ωB97M-V/SMD//B3LYP-D4 predicts that the oxidative attack of H2O2 on the In–As bond of the In(OH)2(H2O)–AsH2 cluster model of InAs in water (2 additional explicit water molecules, 1 M etchant, stepwise oxidation) (remark: this method missed its lab check; probably too high, as this functional overestimates saddles with a long O-O bond; the metal has fewer neighbors than in many solids, so may react far more easily than its film; the metal may hold too few waters; ωB97M-V's barriers on metals are below measured ones) has a Δ‡G at 25 °C (greatest increase from the reactants or any preceding local minimum) of 125.4 kJ mol⁻¹ and a log10 of the reaction rate per bond in 1/s from the Eyring equation at 25 °C with 1 M etchant of -9.2.
LDA predicts that polar orthorhombic (Pca21) ZrO2 with Lu on 6.25% of the cation sites and compensating vacancies on 1.56% of the O sites ((111) film at 0% biaxial strain, one quasi-random Zr30Lu2O63 cell, uniform polarization reversal through the tetragonal structure) (remark: not checked against measurements) has a ΔE_sw (switching barrier) of 27.4 meV per formula unit, an energy offset of the reversed-polarization state from the starting state, without dopant migration of 7.7 meV per formula unit and a P_s along c (ΔP/2) of 51.2 μC/cm².
r2SCAN predicts that B substituting for Si at the Σ5 (310)[001] symmetric tilt grain boundary in diamond-cubic Si (charge -1, one solute atom per 0.94 nm²) (remark: not checked against measurements; no finite-size charge correction) has an impurity segregation energy from substitutional solution in bulk silicon, energetically most favourable site (negative if bound) of -0.19 eV.
optB88-vdW//rev-vdW-DF2 predicts that PFO* → PO* + F* on Rh(100) (remark: the same calculation in rev-vdW-DF2 missed its lab check) has a forward activation barrier from the adsorbed reactant of 0.97 eV.